With HSE06 on r²SCAN geometries, we obtain for a Zn atom (bonded to 4 O; 3.27 Å from the defect) at an O vacancy holding one H (charge -1; as H on metal; the missing O was bonded to 1 In and 2 Zn; nearest metals Zn at 1.2 Å, In at 1.9 Å, Zn at 2.1 Å, Ga at 3.1 Å and Zn at 3.7 Å) in reduced-density amorphous InGaZnO4 (ρ = 5.53 g cm⁻³) (remark: such values missed their lab check; a learned potential made the glass; metals trap two of the electrons, and in HSE06 such forms are almost never as stable as charge +1; includes a lasting rearrangement of the glass) a C_Q(⁶⁷Zn) of 32.4 MHz.